Simulation summary

[DFT (LDA)] MgPb3S2Se2 (R-3m), (10-10) surface, 3.6 Å film: VBM depth below vacuum = 4.74 eV
[r2SCAN+SOC] BiSc₂S (R3̄m), (112̄0) facet, 5.7 Å film: average DOS within approximately ±0.2 eV of the Fermi level = 0.487 states/eV per atom
[DFT (r2SCAN)] CaPt3PdB (P6/mmm): average DOS within approximately ±0.4 eV of the Fermi level = 0.407 states/eV per atom
[r2SCAN+rVV10] Ni₄PdPt₂ (R3m), (112̄0) facet, 6.6 Å film (remark: doubtful: it includes the strain energy of another functional's geometry): surface energy γ = 2.38 J/m²
[HISS+SOC] ordered In₀.₅Ga₀.₅As, slab cut parallel to the (110) plane, about 8 Å thick: VBM depth below vacuum = 5.54 eV
[rev-vdW-DF2] Sc4Rh2AuCu (R-3m), (10-10) surface, 6.6 Å film: calculated band-gap energy = 0.00 eV
[DFT (r2SCAN)] SnSrF₆ (P312), neutral lithium interstitial (Liᵢ), 24-atom cell: calculated widest band gap in the vicinity of the Fermi level = 5.947 eV, calculated gap between the highest occupied and lowest unoccupied levels = 0.000 eV
[r2SCAN+rVV10] Ni₇Sc₃P₄ (C2/m), neutral scandium vacancy (V_{Sc}) (16-fold site), 28-atom cell: average DOS within approximately ±0.4 eV of the Fermi level = 0.574 states/eV per atom
[MACE-MPA-0 (machine-learned potential)] Pd₂La₂PAsO₂ (P4mm): volume per atom = 18.0 Å3/atom
[DFT (PBEsol)] SnSi3CGe3 (Pmm2), Al substituting for Si (next to 2 C), 16.7% Al: average DOS within approximately ±0.4 eV of the Fermi level = 0.174 states/eV per atom
[WC] Pt₂La₅ (C2/c), (001) facet, 10.8 Å film: vacuum work function = 2.22 eV
[AM05] Co₃MnSe₄ (P4̄3m): average DOS within approximately ±0.4 eV of the Fermi level = 0.894 states/eV per atom, spin polarisation in the vicinity of the Fermi level = -5.01 %, maximum local spin moment = 1.316 μB